Formula  Space group  Theory  Bulk modulus B [GPa]
In5Gd2  Cmmm, No. 65  r2SCAN  59
InAg2Y6  Immm, No. 71  r2SCAN  54
CuRb2Sb  Cmcm, No. 63  r2SCAN  17
ZnBeSi2P4  I-4, No. 82  r2SCAN+rVV10  99
Zr4AlN3  P63/mmc, No. 194  r2SCAN  190
CoTaSi  Pnma, No. 62  r2SCAN+rVV10  258
warwickite MgGaO4B  -  r2SCAN  164
Pd4Li3  I4/mmm, No. 139  r2SCAN+rVV10  98
Cu3Cs3P2  R-3m, No. 166  r2SCAN  24
W2VTi  Immm, No. 71  r2SCAN  206
tetraindium triselenide (In4Se3)  Pnnm, No. 58  r2SCAN+rVV10  34
Ga2Hf3  P4/mbm, No. 127  PBEsol  131